r²SCAN+rVV10 run on a-InGaZnO4 (6.9 OH/nm²), reaction OH* + aniline → NHPh* + H2O, supercell area of 1.16 nm² (remark: not checked against measurements; one patch of a glass that a learned potential made; other bonds change too; the slab has a lower form) finished: reaction energy (from the separated reactants to the separated products) = 0.25 eV, desorption energy of the gaseous product = 1.10 eV
RPBE//rev-vdW-DF2 run on the reaction CH2OH* → CH2* + OH* on Si-terminated C49-TiSi2(021) (axes a < c < b) (remark: not checked against measurements) finished: reaction energy (each species adsorbed separately) = -1.15 eV
r²SCAN+rVV10//rev-vdW-DF2 run on the reaction CH2C(CH2)CHO* → CH2C(CH2)CO* + H* on Ru(10-11) (remark: not checked against measurements) finished: reaction energy (each species adsorbed separately) = -0.23 eV
rev-vdW-DF2 run on bond scission of adsorbed CFO that gives CO* and F* on iridium (111) (remark: not checked against measurements) finished: reaction energy (each species adsorbed separately) = -0.64 eV